At the HSE level, the (110) surface plane of tetragonal Fe2Ge (space group #139) (10.8-Å-thick slab) shows a net spin moment of 1.94 μB/atom. At the BEEF-vdW level, the (11-20) surface plane of rhombohedral Ga4N3P (space group #160) (5.0-Å-thick slab) shows a calculated smallest valence-to-conduction band gap at the same k-point of 1.090 eV. According to r²SCAN, the (100) surface plane of monoclinic RbAgO2 (space group #15) (9.8-Å-thick slab) has an electron affinity χ of 4.72 eV. According to r²SCAN, a neutral missing Zn atom (v_Zn) in rhombohedral MnZnTi2O6 (space group #146) (40-atom simulation cell, with respect to the elemental phases) has an energy of formation of 2.57 eV. At the PBEsol+DMFT level, the (110) surface of Fe3Pd5 (space group P4/mmm) (3.8 Å film) shows a largest persistent d-electron local moment in the paramagnet of 2.993 μ_B and a maximum short-time (τ = 0) d-shell moment of 3.087 μ_B. At the LDA level, monoclinic Ba5Ga2Bi5 (space group #12) shows a DOS within ~0.4 eV of E_F of 0.423 states/eV per atom. According to LDA, a neutral O interstitial (O_i) in monoclinic Hf2Ti4In3 (space group #12) (cell size N_atoms = 27) has a DOS within ~0.4 eV of E_F of 0.961 states/eV per atom. At the HSE level, the (100) surface plane of tetragonal SnGe7C2 (space group #119) (7.4-Å-thick slab) shows a work function Φ of 4.64 eV. At the r2SCAN+SOC level, neutral antisite Al on the As sublattice (Al_As) in monoclinic In3AlAsSb3 (space group #5) (48-atom simulation cell, with respect to the elemental phases) (remark: doubtful: it includes the strain energy of another functional's geometry) shows an energy of formation of 2.18 eV. According to HSE, the (100) surface of Y5InTe4 (space group I4/m) (9.6 Å film) has a calculated band gap E_g of 0.00 eV. According to GGA-PBEsol, a (100)-oriented slab of CaScTaIr2 (roughly 9 Å in thickness, outermost Ir sites occupied by Cu) has a net spin moment of 0.09 μB/atom. According to optB86b-vdW, the (110) surface plane of zinc-blende ZnPo (11.1-Å-thick slab) (remark: doubtful: it includes the strain energy of another functional's geometry) has a surface energy of 0.34 J m⁻².